r2SCAN + spin-orbit coupling predicts that p-type carriers in BaBiLaO<sub>6</sub>Sr (space group P-1) has a Seebeck coefficient (1e+18 cm⁻³ doping, 900 K) of 866 uV/K, a Seebeck coefficient (1e+19 cm⁻³ doping, 900 K) of 668 uV/K, a Seebeck coefficient (1e+20 cm⁻³ doping, 900 K) of 470 uV/K and a Seebeck coefficient (1e+21 cm⁻³ doping, 900 K) of 276 uV/K.

HSE06 + spin-orbit coupling predicts that electrons in the conduction band of tetragonal F<sub>6</sub>KSb (space group P4<sub>2</sub>/mcm) has a Seebeck coefficient (1e+18 cm⁻³ doping, 900 K) of -616 uV/K, a Seebeck coefficient (1e+19 cm⁻³ doping, 900 K) of -419 uV/K, a Seebeck coefficient (1e+20 cm⁻³ doping, 900 K) of -227 uV/K and a Seebeck coefficient (1e+21 cm⁻³ doping, 900 K) of -72 uV/K.

HSE06 + spin-orbit coupling predicts that p-type carriers in Cd<sub>2</sub>OSe (space group I-42d) has a Seebeck coefficient (1e+18 cm⁻³ doping, 900 K) of -46 uV/K, a Seebeck coefficient (1e+19 cm⁻³ doping, 900 K) of 536 uV/K, a Seebeck coefficient (1e+20 cm⁻³ doping, 900 K) of 363 uV/K and a Seebeck coefficient (1e+21 cm⁻³ doping, 900 K) of 182 uV/K.

HSE06 + spin-orbit coupling gives holes in Sr3In4Pb (space group Cmcm) a Seebeck coefficient (1e+18 cm⁻³ doping, 900 K) of 4 uV/K, a Seebeck coefficient (1e+19 cm⁻³ doping, 900 K) of 4 uV/K, a Seebeck coefficient (1e+20 cm⁻³ doping, 900 K) of 7 uV/K and a Seebeck coefficient (1e+21 cm⁻³ doping, 900 K) of 22 uV/K.

HSE06 + spin-orbit coupling predicts that electrons in Sb2AsSe2 (space group C2/m) has a Seebeck coefficient (1e+18 cm⁻³ doping, 900 K) of -122 uV/K, a Seebeck coefficient (1e+19 cm⁻³ doping, 900 K) of -236 uV/K, a Seebeck coefficient (1e+20 cm⁻³ doping, 900 K) of -182 uV/K and a Seebeck coefficient (1e+21 cm⁻³ doping, 900 K) of -70 uV/K.

r2SCAN + spin-orbit coupling predicts that holes in pseudowollastonite-type SrGeO3 (space group C2/c) has a Seebeck coefficient (1e+18 cm⁻³ doping, 900 K) of 817 uV/K, a Seebeck coefficient (1e+19 cm⁻³ doping, 900 K) of 618 uV/K, a Seebeck coefficient (1e+20 cm⁻³ doping, 900 K) of 420 uV/K and a Seebeck coefficient (1e+21 cm⁻³ doping, 900 K) of 223 uV/K.

HSE06 + spin-orbit coupling predicts that p-type carriers in Ag<sub>2</sub>F<sub>8</sub>Zn<sub>3</sub> (space group C2/m) (remark: The holes are so heavy that they may hop rather than move in bands, which the calculation assumes) has a Seebeck coefficient (1e+18 cm⁻³ doping, 900 K) of 854 uV/K, a Seebeck coefficient (1e+19 cm⁻³ doping, 900 K) of 656 uV/K, a Seebeck coefficient (1e+20 cm⁻³ doping, 900 K) of 457 uV/K and a Seebeck coefficient (1e+21 cm⁻³ doping, 900 K) of 258 uV/K.

HSE06 + spin-orbit coupling gives holes in Ca2HfS4 (space group Cmmm) a Seebeck coefficient (1e+18 cm⁻³ doping, 900 K) of 732 uV/K, a Seebeck coefficient (1e+19 cm⁻³ doping, 900 K) of 534 uV/K, a Seebeck coefficient (1e+20 cm⁻³ doping, 900 K) of 343 uV/K and a Seebeck coefficient (1e+21 cm⁻³ doping, 900 K) of 177 uV/K.

r2SCAN + spin-orbit coupling gives electrons in the conduction band of MgO<sub>3</sub>Te (space group Pnma) a Seebeck coefficient (1e+18 cm⁻³ doping, 900 K) of -780 uV/K, a Seebeck coefficient (1e+19 cm⁻³ doping, 900 K) of -581 uV/K, a Seebeck coefficient (1e+20 cm⁻³ doping, 900 K) of -383 uV/K and a Seebeck coefficient (1e+21 cm⁻³ doping, 900 K) of -187 uV/K.

HSE06 + spin-orbit coupling gives electrons in the conduction band of AuCsF<sub>4</sub> (space group Immm) a Seebeck coefficient (1e+18 cm⁻³ doping, 900 K) of -790 uV/K, a Seebeck coefficient (1e+19 cm⁻³ doping, 900 K) of -591 uV/K, a Seebeck coefficient (1e+20 cm⁻³ doping, 900 K) of -392 uV/K and a Seebeck coefficient (1e+21 cm⁻³ doping, 900 K) of -190 uV/K.

r2SCAN + spin-orbit coupling gives electrons in the conduction band of CdO (space group R3m) (remark: The undoped crystal's own electrons and holes change the coefficient by 10 μV/K or more up to 10¹⁸ per cm³ at 300 K, up to 10¹⁸ at 600 K and up to 10¹⁹ at 900 K, and the second set's often at heavier doping and lower temperature too. Those values hang on the gap, and on giving electrons and holes the same relaxation time. r2SCAN usually makes a gap too narrow. HSE06 gives these bands a gap of 1.05 eV) a Seebeck coefficient (1e+18 cm⁻³ doping, 900 K) of -99 uV/K and a Seebeck coefficient (1e+19 cm⁻³ doping, 900 K) of -105 uV/K.

r2SCAN + spin-orbit coupling predicts that electrons in the conduction band of C<sub>3</sub>N<sub>6</sub>Sm<sub>2</sub> (space group C2/m) has a Seebeck coefficient (1e+18 cm⁻³ doping, 900 K) of -693 uV/K, a Seebeck coefficient (1e+19 cm⁻³ doping, 900 K) of -495 uV/K, a Seebeck coefficient (1e+20 cm⁻³ doping, 900 K) of -296 uV/K and a Seebeck coefficient (1e+21 cm⁻³ doping, 900 K) of -101 uV/K.